Calculated properties

Calculations on CaSn2Se2S (space group Amm2) with DFT-HSE06 (remark: doubtful: the cell and its end members may not have kept one structure) yield a ΔE_mix vs. I4/mmm CaSn₂S₃ and I4/mmm CaSn₂Se₃ of 5.435 meV per atom.
Calculations on Sn₄Ca₂SeS₅ (space group Cmmm) with DFT-r2SCAN (remark: doubtful: the cell and its end members may not have kept one structure) yield a ΔE_mix vs. I4/mmm CaSn₂S₃ and I4/mmm CaSn₂Se₃ of 12.32 meV per atom.